Computed values

In experiments on AgGaS2 (I-42d), the band gap is 2.73 eV (chalcopyrite, 300 K).
Q: What does LAK give for tetragonal silver gallium disulfide?
A: The calculated band gap is 1.98 eV.

Task: estimate the HSE06 hybrid DFT result for MoZn3Ga3 (space group R-3m).
Answer: calculated band gap 0.00 eV

Task: estimate the HSEsol+SOC result for PbZn4Te2Se3 (space group Cm).
Answer: calculated band gap 1.70 eV

Q: What does optB86b-vdW give for Sn3ZrS7Te (space group P3m1)?
A: The calculated band gap is 0.00 eV.

Task: estimate the M06-2X result for Ba3VSe5 (space group I4/mcm).
Answer: calculated band gap 2.92 eV

Q: What does B3LYP give for Hg4MgSeTe4 (space group R3m)?
A: The calculated band gap is 0.27 eV.

Q: What does HSE06 hybrid DFT give for BaRaPdO3 (space group C2/c)?
A: The calculated band gap is 1.57 eV.

Task: estimate the optB86b-vdW result for Ba2Y2Ag2S4TeSe (space group Amm2).
Answer: calculated band gap 1.15 eV

Q: What does HISS+SOC give for AuCu2Sn (space group I-4m2)?
A: The calculated band gap is 0.00 eV.

Task: estimate the HSE06 hybrid DFT result for Nb2BSb (space group P6_3/mmc).
Answer: calculated band gap 0.00 eV

Task: estimate the DFT (PBEsol) result for LaAuOS (space group Cmme).
Answer: calculated band gap 0.77 eV

Q: What does HSE06 hybrid DFT give for Ca2TeO (space group P4/mmm)?
A: The calculated band gap is 2.50 eV.

As measured, unstrained LiTaO3 (R3c) has a band gap of 4.7 eV.
Q: What does DFT (PBEsol) give for LiNbO3-type lithium metatantalate ((0001) plane strained biaxially by +1.5%)?
A: The calculated band gap is 3.65 eV.

Q: What does optB88-vdW give for BaRh2As (space group R-3m) (in the unit cell of BaRh2Sb)?
A: The calculated band gap is 0.00 eV.

Q: What does SOGGA11 give for Ba2IrCu (space group R3m)?
A: The calculated band gap is 0.00 eV.

Q: What does LC-ωPBE give for Ca6SnO8 (space group Fm-3m)?
A: The calculated band gap is 10.24 eV.